Computed values

trigonal TaNbCN in P3m1, (11-20) surface plane, d$_{slab}$ = 7.4 Å | DFT-r2SCAN | density of states within about 0.2 eV of the Fermi level: 0.567 states/eV per atom
tetragonal MgZr$_{2}$Pt in P4mm, (110) surface plane, d$_{slab}$ = 9.4 Å | DFT-HSE06 | density of states within about 0.2 eV of the Fermi level: 0.615 states/eV per atom
orthorhombic Ta$_{6}$Mo$_{5}$Co in Immm, (001) surface plane, d$_{slab}$ = 6.7 Å | PBEsol+SOC | density of states within about 0.2 eV of the Fermi level: 1.076 states/eV per atom | largest spin moment on one atom: 1.012 μB | largest orbital moment on one atom, in size: 0.074 μB
tetragonal IrNiCu$_{4}$ in P4/mmm, (110) surface plane, d$_{slab}$ = 9.2 Å | DFT-HSE06 | density of states within about 0.2 eV of the Fermi level: 0.614 states/eV per atom
tetragonal PbTe$_{3}$ in P4/nmm | optPBE-vdW | density of states within about 0.2 eV of the Fermi level: 0.553 states/eV per atom
PtAu3 in P-6m2, (11-20) surface, 7.0 Å film | DFT-PBEsol (remark: doubtful) | density of states within about 0.2 eV of the Fermi level: 0.494 states/eV per atom
cubic TaW in Fd-3m, (311) surface plane, d$_{slab}$ = 5.8 Å | HISS | density of states within about 0.2 eV of the Fermi level: 0.687 states/eV per atom
orthorhombic CaCuIn$_{2}$ in Cmcm, (010) surface plane, d$_{slab}$ = 5.3 Å | DFT (LDA) (remark: doubtful: the average over energy may be far from the value at the Fermi level itself, and can even change the other way) | density of states within about 0.2 eV of the Fermi level: 0.600 states/eV per atom
MoPt4 in I4/m, (100) surface, 9.3 Å film | GAM | density of states within about 0.2 eV of the Fermi level: 0.926 states/eV per atom
Nb2MoGa2 in P4/mbm, (100) surface, 6.7 Å film | HISS | density of states within about 0.2 eV of the Fermi level: 0.586 states/eV per atom
orthorhombic Cr$_{2}$Te$_{2}$BrI in Pmm2 | r2SCAN+D3(BJ) | density of states within about 0.2 eV of the Fermi level: 0.184 states/eV per atom | spin polarisation near the Fermi level: 67.39 % | largest spin moment on one atom: 3.249 μB
hexagonal Sc$_{6}$MoAs$_{2}$ in P-62m, (10-10) surface plane, d$_{slab}$ = 12.6 Å | r2SCAN+SOC | density of states within about 0.2 eV of the Fermi level: 0.759 states/eV per atom
hexagonal Y$_{3}$CuGa$_{2}$Al$_{3}$ in P-62m, (10-10) surface plane, d$_{slab}$ = 17.9 Å | r2SCAN+rVV10 | density of states within about 0.2 eV of the Fermi level: 0.373 states/eV per atom
CaMnRuSi2 in I-4m2 | HISS | density of states within about 0.2 eV of the Fermi level: 0.260 states/eV per atom | spin polarisation near the Fermi level: -10.10 % | largest spin moment on one atom: 3.892 μB
Ti2Ni in I4/mmm, (001) surface, 14.4 Å film | r2SCAN+rVV10 | density of states within about 0.2 eV of the Fermi level: 0.914 states/eV per atom | spin polarisation near the Fermi level: 19.60 % | largest spin moment on one atom: 1.234 μB
tetragonal SrMgLaIn in P4mm, (110) surface plane, d$_{slab}$ = 13.9 Å | r2SCAN+SOC | density of states within about 0.2 eV of the Fermi level: 0.840 states/eV per atom